Na2V2Br5Cl in Amm2, orthorhombic was studied in HISS (remark: not the ground state), where its net magnetic moment equals 0.60 μB per atom.
MgPt2In in I4/mmm, tetragonal (under biaxial strain of +1.5% in the (001) plane) was studied in DFT (PBEsol), where its lowest optical phonon at the zone centre (negative if imaginary) equals 78.16 cm⁻¹.
Within DFT (PBEsol), Ag2CdSiSSe3 in Cm is found to have a lowest optical phonon at the zone centre (negative if imaginary) of 29.07 cm⁻¹.
orthorhombic perovskite yttrium scandate was studied in r²SCAN+D3(BJ) (remark: without LO-TO splitting), where its highest zone-center phonon frequency equals 675 cm⁻¹.
Mg3Te2Se in Immm, orthorhombic was studied in vdW-DF2 (remark: without LO-TO splitting), where its highest zone-center phonon frequency equals 200 cm⁻¹.
chalcopyrite beryllium silicon nitride (under biaxial strain of +2% in the (110) plane) was studied in r2SCAN meta-GGA, where its lattice constant a equals 4.081 Å, its lattice constant c equals 8.282 Å, its density equals 3.137 g/cm³, its mean distance to the nearest neighbour equals 1.756 Å, its shortest distance from Si to its first shell of neighbours equals 1.750 Å and its longest distance from Si to its first shell of neighbours equals 1.761 Å. Measurements on unstrained BeSiN2 (wurtzite, P63mc) find a density of 3.24 g/cm³ (calculated from lattice parameters, X-ray).
Within MS0, ZnPd2Cu in Fm-3m, cubic is found to have a volume of 13.3 Å³ per atom.
Within DSH, MgCd4S2Te3 in R3m, rhombohedral is found to have a theoretical band gap of 1.32 eV.
TaNb4 in R-3m was studied in MACE-MPA-0 (machine-learned potential) (remark: doubtful: it relaxed to a cell whose proportions differ from the given one's by over 8%), where its shear modulus (Hill average) equals 28.56 GPa, its Young's modulus (Hill average) equals 81.20 GPa, its elastic constant C11 equals 206.6 GPa, its elastic constant C12 equals 156.5 GPa, its elastic constant C13 equals 155.7 GPa and its elastic constant C33 equals 201.4 GPa.
magnesium silicide in Fm-3m, cubic (-3.6% strain applied along the [001] axis) was studied in r2SCAN meta-GGA, where its energy relative to the unstrained cell equals 10.85 meV/atom and its uniaxial stress, positive in tension equals -4.608 GPa.
KAuSe2O8 in P-1, triclinic was studied in DFT (PBEsol), where its static dielectric constant equals 5.3.
TeSe2 in R-3m was studied in r²SCAN+D3(BJ), where its density equals 5.664 g/cm³, its mean distance to the nearest neighbour equals 2.814 Å, its lattice constant a equals 3.935 Å, its lattice constant c equals 18.73 Å and its shortest distance from Te to another atom equals 2.814 Å.
Within PBEsol+U+SOC, BaMnWO6 in P312, trigonal (remark: doubtful) is found to have a hole mass (harmonic mean over directions) of 2.641 m_e.
InAlPAs in Pmm2, orthorhombic (under biaxial strain of -3.6% in the (010) plane) was studied in r2SCAN meta-GGA, where its longest distance from In to its first shell of neighbours equals 2.563 Å and its strain normal to the (010) plane equals 2.653 %.
Within PET-OMat-S (machine-learned potential), BaMgAu2 in R-3m, rhombohedral (remark: without LO-TO splitting) is found to have a highest zone-center phonon frequency of 240 cm⁻¹.
rock-salt zirconium mononitride (under +6.75% shear between [001] and [110]) was studied in HISS, where its theoretical band gap equals 0.00 eV. Experiment gives unstrained ZrN (NaCl type, Fm-3m) a band gap of 0 eV (a metal, no gap).
CdY4Zn2Al in R-3m was studied in r2SCAN meta-GGA, where its resistivity from phonons at 300 K (in the basal plane) equals 44.39 μΩ cm, its resistivity from phonons at 300 K (along c) equals 56.33 μΩ cm, its electron-phonon coupling constant λ equals 0.402 and its electrons' mean free path at 300 K equals 4.092 nm.
Within DFT (PBEsol), TaPdSi in P-62m, hexagonal is found to have a volume of 14.8 Å³ per atom.
Within DFT (PBEsol), TiNbVW in F-43m, cubic (pressurized to 3 GPa) (remark: without LO-TO splitting) is found to have a highest zone-center phonon frequency of 248 cm⁻¹.
KBaSeI in P4/mmm, tetragonal was studied in DFT (PBEsol), where its shear modulus (Hill average) equals 13.74 GPa, its Young's modulus (Hill average) equals 34.98 GPa, its elastic constant C11 equals 50.22 GPa, its elastic constant C12 equals 28.26 GPa and its elastic constant C13 equals 6.25 GPa.
TaW in Fd-3m was studied in PET-OMAD-S (machine-learned potential) (remark: without LO-TO splitting), where its highest zone-center phonon frequency equals 202 cm⁻¹.
Within DFT (PBEsol), Zr3HfAl8 in P3m1, trigonal is found to have a bulk modulus of 121 GPa.
Zr3C2P in P63/mmc, hexagonal was studied in DFT-LDA, where its density of states within about 0.4 eV of the Fermi level equals 0.303 states/eV per atom.
PtSe in P42/mmc, tetragonal was studied in HISS, where its volume equals 21.4 Å³ per atom.